GeTe in Ibam, 2D sheet, layer count 2 | rev-vdW-DF2 | cleavage energy: 0.20 J/m^2
SnGeSiN₄ in Pm, carbon replacing nitrogen (C_N) (site 8 of 8), dopant: C, 12.5% | r2SCAN | calculated electronic gap between occupied and empty levels: 1.144 eV
In₂Ga₂PSb₃ in Amm2 | PBE+D3(BJ) (remark: doubtful: it includes the strain energy of another functional's geometry) | energy of mixing ΔE_mix (reference states: Ga₄PSb₃ and In₄PSb₃, both in space group Amm2): 14.04 meV atom⁻¹
Hf2V2GeSi in P4mm, neutral Ge-on-Si antisite, 24-atom cell, from the pure elements | r2SCAN+SOC (remark: doubtful: it includes the strain energy of another functional's geometry) | formation energy: 0.32 eV
Li-Ag compound LiAg in P6₃/mmc, (10-10) slab, 10.2 Å slab | revPBE | calculated VBM–CBM gap: 0.00 eV
(010) GeSi₂N₄ surface in P2₁/m, 7.4 Å slab | LDA | EA: 5.04 eV
Cu-Al compound Cu₃Al in P2₁/m, neutral copper monovacancy (V_Cu) (next to 1 Al and 11 Cu), 32-atom host supercell | r2SCAN | DOS within ~0.4 eV of EF: 0.271 states/eV per atom
(010) ordered In₀.₅Ga₀.₅As surface in Cm, 4.2 Å slab | LDA | EA: 3.83 eV